First-principles data

Formula; System; Method; Result
gaseous GaCl(NMe2); name: chloro(dimethylamido)gallium; ωB97X-D3(BJ); "Ga–Cl interatomic distance 2.171 Å; Ga–N interatomic distance 1.824 Å; Cl-Ga-N bond angle 116 degrees"
gaseous GaCl(NMe2)2; -; PBE0-D3(BJ); "Ga-Cl bond distance, center to ligand 2.145 Å; Ga-N bond distance, center to ligand 1.799 Å; IAO atomic charge at the Ga center 0.90 e; net Bader charge on the Ga center 1.64 e"
gaseous GaCl3(PH3); name: trichloro(phosphine)gallium; ωB97X-D3(BJ); "distance between the central Ga atom and a coordinating Cl atom 2.149 Å; Ga–P interatomic distance 2.454 Å; Cl–Ga–Cl interatomic angle 117 degrees; Cl-Ga-P bond angle 100 degrees"
gaseous GaCl2(AsH3); name: (arsine)dichlorogallium; ωB97X-D3(BJ); "distance between the central Ga atom and a coordinating Cl atom 2.191 Å; Ga–As interatomic distance 2.614 Å; As-Ga-Cl bond angle 94 degrees; Cl–Ga–Cl interatomic angle 114 degrees"